Simulation summary

crystal & space group & case & method & remark & result \\
\hline
Si–H bond scission in SiF$_3$-H by F⁻(aq) & - & 3 additional explicit water molecules, 1 M etchant, associative mechanism & ωB97M-V/C-PCM//B3LYP-D4 & this method missed its lab check; no saddle was found, so a constrained structure stands in for it & ΔG$_{TS1}$ relative to the sum of the isolated reactants (Si–F bond making, T = 25 °C) 35.6 kJ/mol \\
cubic copper & Fm$\bar{3}$m, no. 225 & crystal surface cut parallel to the (13 11 $\bar{1}$) plane, unreconstructed (110) vicinal & LDA on rescaled PBEsol geometries & not checked against measurements & WF 4.73 eV \\
bare α-Al2O3(0001) & - & C atom (bonded to 3 H and C; C-C 1.48 Å) of intact adsorbed acetone, coverage 0.73 per nm² & r²SCAN on r²SCAN+rVV10 geometries & - & ground-state Bader charge of C -0.08 e; final-state partial charge on C from Bader analysis, including the charge of the core hole -1.15 e; ΔN$_{Bader}$ of the adsorbate (core-hole state minus ground state, overestimates charge transfer) 0.15 \\
aluminum adatom on aluminum-precovered molybdenum (321) (5.4 × 10¹⁴ preadsorbed atoms/cm²) & - & periodic surface cell of 1.11 square nanometres & rev-vdW-DF2 & - & shortest adsorbate-to-substrate Al–Mo bond distance 2.58 Å; d$_{min}$(Al_ads-Al_surf) 2.75 Å \\